Calculated properties

Th₂PaPt₄ in No. 1; r2SCAN meta-GGA; density: 15.85 g/cm³; cohesive energy of the solid: 7.06 eV atom⁻¹; total density of states (TDOS) at EF: 0.734 per eV per atom
Ni₃H₄ in No. 221; r2SCAN meta-GGA; pressure coefficient of the highest zone-center phonon frequency: 9.59 cm⁻¹ per GPa; Grüneisen constant of the highest-wavenumber vibration at the Brillouin zone centre: 1.81; smallest zone-centre mode Grüneisen parameter γi (ω > 50 cm⁻¹): 0.23; bulk modulus K under hydrostatic loading: 187 GPa; highest Γ-point phonon frequency without LO–TO splitting: 990 cm⁻¹
CsPb₂S₂F in No. 8; r2SCAN meta-GGA; calculated bandgap energy: 1.67 eV
KVO₃ (potassium metavanadate) in No. 99; r2SCAN+rVV10; magnetization M: 0.00 μ_B/atom
RbZr₃C₂O₂ in No. 156; DFT (PBEsol); volume: 13.9 Å^3/atom
CdSiSe₂S in No. 136; HSE06 hybrid DFT; calculated bandgap energy: 3.17 eV
CsN₃·H₂O in No. 62; r2SCAN meta-GGA; highest Γ-point phonon frequency without LO–TO splitting: 3416 cm⁻¹; phonon frequency ω of the strongest Raman-active mode with 120 < ω < 400 cm⁻¹: 128 cm⁻¹; Raman scattering efficiency of the strongest peak in the 120–400 cm⁻¹ range: 212.7 10⁻⁹ per cm and steradian; total Raman dS/dΩ (non-LO modes, 120–400 cm⁻¹): 328.8 10⁻⁹ per cm and steradian; integrated intensity of the strongest Raman peak between 120 and 400 cm⁻¹ relative to the whole spectrum: 19 %
LaCoGeSi₂ in No. 107; r2SCAN meta-GGA; electrical resistivity at 300 K: 34.4 μΩ-cm